DFT results

1. VY3B7 (Cmcm, orthorhombic): r2SCAN average Bader volume of Y 13.8 Å3, average Bader volume of V 9.4 Å3, average Bader volume of B 11.2 Å3
2. TcLaSiN (P4/nmm, tetragonal): r2SCAN 450 nm reflectance 43 %, 550 nm reflectance 40 %, 633 nm reflectance 40 %, 650 nm reflectance 41 %
3. C15H15NO4 (P-1, triclinic): r2SCAN+rVV10 effective electron mass in the a direction 1.0 m_e
4. orthorhombic Mo3Cr2O12: r2SCAN+U Vzz(Cr) -0.21 ×10²¹ V/m², quadrupole asymmetry parameter for chromium 0.81, modulus of the chromium nuclear quadrupole coupling e²Qq/h 0.750 MHz, highest pure quadrupole resonance frequency of chromium 0.414 MHz
5. Mo2LaCaO8 (I-4, tetragonal): r2SCAN+U average Bader volume of Ca 11.9 Å3, average Bader volume of La 17.4 Å3, average Bader volume of Mo 10.4 Å3, average Bader volume of O 14.2 Å3
6. TaCr3S8 (R-3m, rhombohedral): r2SCAN Cr-site μ_spin magnitude (incl. SOC) 2.55 μB, S-site μ_spin magnitude (incl. SOC) 0.15 μB, total spin magnetic moment with spin-orbit coupling 7.13 μB per formula unit
7. CuTl2PSe4 (I-4, tetragonal): HSE06 calculated band gap Eg 1.50 eV
8. Sn2In3CoCa3 (P-62m, hexagonal): r2SCAN Co-site μ_spin magnitude (incl. SOC) 1.36 μB
9. GaPt4V5 (P4/mmm, tetragonal): r2SCAN (remark: metallic, and in good metals electrons carry most of the heat) B/G 1.63, vl 5.27 km s⁻¹, transverse sound velocity 3.07 km s⁻¹, Debye velocity 3.40 km s⁻¹, Debye temperature θD 418 K, κL,min 1.1 W/mK
10. Cm(OH)3 (P63/m, hexagonal): r2SCAN electron effective mass mn* (density of states) 0.49 m_e, effective density of states at the conduction band edge at 300 K 8.6e+18 per cm³, separation between the lowest conduction band and the next one of the same spin 1.17 eV, valence-band hole effective mass 9.6 m_e, hole density-of-states effective mass 16 m_e, effective DOS Nv (T = 300 K) 1.7e+21 per cm³
11. Zn4CuSr2Si3 (P-4m2, tetragonal): r2SCAN enthalpy of formation -0.31 eV per atom
12. Pd5FeMn2 (I4/mmm, tetragonal): r2SCAN + spin-orbit coupling magnetic anisotropy constant K -0.91 MJ/m³, MAE -0.22 meV per magnetic atom, spin part of the magnetisation 0.50 T
13. Tl2Rb3Br9 (P-3m1, trigonal): HSE06 calculated band gap Eg 0.84 eV
14. MoCa2O4F (C2/m, monoclinic): r2SCAN+U energy separation to the next valence band of the same spin 0.03 eV
15. Y2HfO5 (Pnma): r2SCAN elastic stiffness constant C44 97.1 GPa, elastic stiffness constant C55 47.0 GPa, elastic stiffness constant C66 60.7 GPa
16. Ga3RhTi4 (P4/mmm, tetragonal): r2SCAN Ga 4p PDOS per atom integrated over occupied states 2.4, occupied Ga 4p band center relative to the Fermi level -3.27 eV
17. Zr2C (P42/mnm, tetragonal): r2SCAN L* 69, a* coordinate in CIELAB color space -2, color parameter b* 0.00, C* 2
18. Ti3Pd (Pm-3n): r2SCAN calculated band gap Eg 0.00 eV
19. SnCeLi2Cl8 (P-1, triclinic): r2SCAN+rVV10 Ce 5d PDOS per atom integrated over occupied states 1.9, Ce 4f PDOS per atom integrated over occupied states 1.0, cerium 4f band centre (filled states only, valence band top at zero) -1.86 eV, Sn 5s PDOS per atom integrated over occupied states 1.9, tin 5s band centre (filled states only, valence band top at zero) -4.41 eV, Sn 5p PDOS per atom integrated over occupied states 1.3
20. Ga7Cu2La3 (R-3m, rhombohedral): r2SCAN average Bader volume of La 22.6 Å3, average Bader volume of Cu 15.4 Å3, average Bader volume of Ga 19.3 Å3
21. AgN2Br (Amm2, orthorhombic): r2SCAN+rVV10 hole density-of-states effective mass 2.5 m_e, effective DOS Nv (T = 300 K) 9.8e+19 per cm³, valence-band separation Ev1 − Ev2 0.08 eV
22. C24H40N2O12 (P-1): r2SCAN+rVV10 N 2p PDOS per atom integrated over occupied states 3.5, nitrogen 2p band centre (filled states only, valence band top at zero) -7.57 eV
23. AlBa2GeP (P21/m, monoclinic): r2SCAN+rVV10 minimum aluminum–phosphorus bond distance d_min 2.29 Å, minimum aluminum–germanium bond distance d_min 2.55 Å, minimum barium–phosphorus bond distance d_min 3.09 Å
24. CoMgSi2 (Cmcm, orthorhombic): r2SCAN interband contribution to ε2 at 3 eV 18, interband contribution to ε2 at 5 eV 11